amorphous InGaZnO4 (cooled at 270 K/ps), Zn atom (bonded to 5 O; 3.87 Å from the defect) at an O vacancy holding one H (charge +1; as H on metal; the missing O was bonded to 2 In and 1 Ga; nearest metals Ga at 1.9 Å, In at 2.1 Å, In at 2.5 Å, Ga at 3.5 Å and In at 3.5 Å); HSE06 on r²SCAN geometries (remark: such values missed their lab check; a learned potential made the glass); zinc-67 quadrupolar coupling C_Q: 25.6 MHz